First-principles data

Formula  Case  Method  Remark  Result
aqueous conversion of [WO2(H3SiO4)2(OH)]⁻ (distorted trigonal bipyramidal, singlet, ligand bound by 2 O, protonated at O ×6) to [WO2(H3SiO4)2(OH)(H2O)]⁻ (octahedral, singlet, ligand bound by 2 O, protonated at O ×6)  balanced by liquid water; ligand, in any protonation state: silicate  ωB97M-V/SMD//B3LYP-D4 with no outer waters  not checked against measurements  standard Gibbs energy change at 25 °C 10.5 kJ/mol
gallium nitride (GaN)  Zn-on-Ga substitution complexed with an O-on-N substitution, ground-state configuration in each charge state  r2SCAN  not checked against measurements  lowest principal value of the elastic dipole (positive if it expands the crystal) (charge 0) 1.6 eV; middle principal value of the elastic dipole (positive if it expands the crystal) (charge 0) 1.8 eV; highest principal value of the elastic dipole (positive if it expands the crystal) (charge 0) 2.1 eV
low quartz (SiO2)  Na interstitial complexed with a Mg-on-Si substitution, charge 0, spin 1/2, about C1 symmetry, nucleus: Mg with 4 O at 1.82 to 1.97 Å, part of the defect, 1.97 Å from the atom with the most spin  HSE06  the isotropic part lacks core polarization  isotropic ²⁵Mg hyperfine coupling a 3.78 MHz; axial ²⁵Mg hyperfine coupling b (A∥ = a + 2b) 0.15 MHz
adsorbed Cr monomer on Ru(0001) with a complete H adlayer occupying the threefold fcc sites  -  transition-state theory on r²SCAN+rVV10  this method missed its lab check on barriers  rate per path of hopping in the easiest direction (25 °C) 3.7e+07 s⁻¹; rate per path of hopping in the easiest direction (100 °C) 3.6e+08 s⁻¹; rate per path of hopping in the easiest direction (250 °C) 4.7e+09 s⁻¹; rate per path of hopping in the easiest direction (400 °C) 2e+10 s⁻¹